crystal, system, functional, remark, d_min(Cl_ads–Cu_surf) [Å], longest Cl–Cu bond length to the surface [Å], z − z(top heavy atom of the adsorbate-free surface) [Å]
bare Cu(111), "Cl atom (bonded to 3 Cu of the surface) of reacted ZnCl2 (split into ClZn (on Cu) and Cl (on Cu)), coverage 1.14 per nm²", r²SCAN+rVV10, other products may be lower, 2.34, 2.36, 1.8